Calculated properties

With HSE06, we obtain for Cd substituting for Si in quartz (silica) (P3$_2$21) (charge -1, spin 1/2, about C1 symmetry, nucleus: Si with 4 O at 1.57 to 1.64 Å, 4.13 Å from the atom with the most spin) (remark: the isotropic part lacks core polarization) a Fermi-contact hyperfine coupling a for silicon-29 of 0.95 MHz and an anisotropic ²⁹Si hyperfine constant b (A∥ = a + 2b) of -0.29 MHz. Calculations on the recoil ejection of F from the surface of monoclinic HfO$_2$(-111), bare before 0.8 nm⁻² of HF was added (F atom 0.81 Å below the topmost atom, with 2 F-Hf bonds to the surface, recoil along the outward surface normal, 1.31 nm² cell, 0 K) with r²SCAN+rVV10 on r²SCAN geometries (remark: not checked against measurements) yield a single-point removal energy of neutral F with no geometry optimization of 7.58 eV. With PBEsol ΔSCF on r²SCAN+rVV10 geometries, we obtain for a surface Ga atom (bonded to 3 O, and to O of the adsorbate; 0.4 Å below the adsorbate-free surface's top heavy atom) beside intact adsorbed acetic acid on bare β-Ga2O3(010) (coverage 0.73 per nm²) (remark: its lab check passed, but had no case like this; the surface is metastable, as it has a lower form; at best metastable, as a reacted form is lower; a bond of the surface opens) a binding energy offset of the gallium 2p3/2 photoemission peak from the substrate's own peak of 0.26 eV. Calculations on the band of the rock of CH3 bonded to N (the 3rd highest in wavenumber of 4 such; one mode per cell) at the reacting site after the step SiMe2(NMe2)2 → SiMe2(NMe2)* + NMe2* on clean α-Al$_2$O$_3$(0001) surface (cell area 1.4 nm²) with rev-vdW-DF2 (remark: such values missed their lab check in r2SCAN+rVV10; other bonds also changed, which the equation doesn't show; the product may have lower forms) yield a vibrational frequency in the harmonic approximation of 1160 cm-1.